HSE06 run on LiMnO4 [Cmcm, no. 63], Cr-on-Mn substitution, with 25% chromium finished: lattice parameter a = 5.496 Å, lattice constant b = 8.466 Å, lattice constant c = 6.596 Å, ⟨d_NN⟩ (dopant site, 4-fold coordination) = 1.632 Å, relative variation of the volume per atom = 2.056 %
HSE06 run on BaAgSbSe3 [P21/m, no. 11], (010)-oriented surface, 6.3 Å thick layer finished: calculated min. direct gap = 1.310 eV